Calculated properties

Sc₃Sb₂Te (space group P3̄m1), on the lattice of Y3Sb2Te by PBEsol => bulk modulus 34 GPa
Y₂Ni₃TlGe₄ (space group P4̄m2) by MACE-MPA-0 (machine-learned potential) => formation energy -0.5 eV/atom
alpha-Na₂UO₄, +1.5% shear strain between [010] and [100] by r2SCAN+D4 => calculated band gap 2.1 eV
CdGeO2 (space group Cm) by HSE06 (remark: doubtful: the cells may differ in a second way, such as a distortion that only some of them made, so their differences needn't come from the stated change) => calculated smallest direct gap 2.737 eV
PtSbSe (space group P2₁3) by LDA => formation energy -0.4 eV/atom
Sb₂Al₃PAs₄ (space group Imm2) by PET-OMat-S (machine-learned potential) => volume 27 Å³/atom
MgYAu2 (space group P4/mmm) by r2SCAN => volume 20 Å³/atom
Pb₃CdS₄ (space group Imma) by MACE-MPA-0 (machine-learned potential) => volume 26 Å³/atom
In₃GaAl₃P₇ (space group R3m) by PET-OMAD-S+D3(BJ) (machine-learned potential) => elastic constant C44 30.34 GPa, Poisson's ratio (Hill average) 0.303, Vickers hardness (empirical estimate) 5.348 GPa, longitudinal speed of sound in a polycrystal 5.698 km/s, transverse speed of sound in a polycrystal 3.027 km/s, elastic Debye temperature 360.2 K
CePtPO (space group P4/nmm), at 16 GPa by HSE06 => density of states within about 0.2 eV of the Fermi level 0.557 states/eV per atom
OsGaO₄ (space group P2₁/c) by r2SCAN => shortest distance from Os to its first shell of neighbours 1.919 Å, longest distance from Os to its first shell of neighbours 1.985 Å
Ag₂HfSe₃ (space group Cmc2₁) by MACE-MPA-0 (machine-learned potential) => bulk modulus 30 GPa
B₄NP₂As (space group Pmm2) by HSE06 => calculated band gap 1.0 eV
LiSb₃O₄Br₂ (space group Amm2) by SevenNet-l3i5+D3(BJ) (machine-learned potential) => bulk modulus 55 GPa
MnPt₂Al (space group Cmmm) by PBEsol+SOC (remark: not the ground state) => density of states within about 0.2 eV of the Fermi level 0.452 states/eV per atom, largest spin moment on one atom 3.593 μB, largest orbital moment on one atom, in size 0.024 μB
C6H4F4Br2N2 (space group P-1) by HSE06+D3 (remark: doubtful) => mean electron effective mass 5.54 m_e